Calculated properties

r2SCAN+rVV10//rev-vdW-DF2 run on Ru(acac)3(ads) on Ru(0001) at a precoverage of 23.9 B nm⁻², 1.59 nm² cell, acac: acetylacetonate (remark: the same calculation in rev-vdW-DF2 missed its lab check on clean surfaces; the search may have missed a lower arrangement of the layer) finished: E_ads (negative if bound) = -1.99 eV, weakening of adsorption relative to the clean surface (positive if weaker) = 1.81 eV